Computed values

a 5-atom Zn cluster on bare wurtzite ZnO(10-10), lowest heaped or upright form
functional: r²SCAN+rVV10
shortest Zn-Zn distance within the cluster: 2.40 Å
shortest distance to a surface O atom: 1.97 Å
net Bader charge on the cluster: 1.03 e
net Hirshfeld spin moment on the cluster: 0.0 μB
adhesion energy against the free cluster frozen in this shape (positive if bound): 4.22 eV

a 2-atom Zn cluster on Si(111), with one CH3 on each top Si atom, lowest flat-lying form
functional: r²SCAN+rVV10
shortest Zn-Zn distance within the cluster: 2.94 Å
shortest distance to a surface H atom: 3.02 Å
net Bader charge on the cluster: 0.04 e
net Hirshfeld spin moment on the cluster: 0.0 μB
adhesion energy against the free cluster frozen in this shape (positive if bound): 0.25 eV